Computed values

Formula, System, Theory, Remark, "Al 2p binding energy shift from the defect-free crystal in the initial-state approximation, for one atom 2.1 Å from the defect centre (lower value of 2 site types at this distance) [eV]", "Al 2p BE(defective) − BE(pristine), initial state only, single atom, higher-valued of 2 kinds of site at 2.1 Å from the defect centre [eV]", "Initial-state chemical shift of the aluminum 2p binding energy for one atom 2.5 Å from the centre of the defect, referenced to the perfect lattice [eV]", "Initial-state chemical shift of the aluminum 2p binding energy for one atom 3.8 Å from the centre of the defect, referenced to the perfect lattice [eV]"
corundum (Al₂O₃), "Ga incorporated on the Al sublattice next to N incorporated on the O sublattice, q = +3", DFT (r2SCAN), "such values missed their lab check, which had only other elements", 1.24, 1.52, 1.62, 1.49